Calculated properties

r2SCAN+rVV10 run on MgScZnNi (space group F-43m, cubic) finished: atomic volume = 15.9 Å³/atom
r2SCAN run on K2YO6I (space group Fm-3m, cubic), under biaxial strain of +2% in the (001) plane finished: atomic volume = 14.4 Å³/atom
optB88-vdW run on MoSe2 (space group P63mc, hexagonal) finished: atomic volume = 20.7 Å³/atom
HSE06 run on W2RhNi (space group Pmm2) finished: atomic volume = 13.8 Å³/atom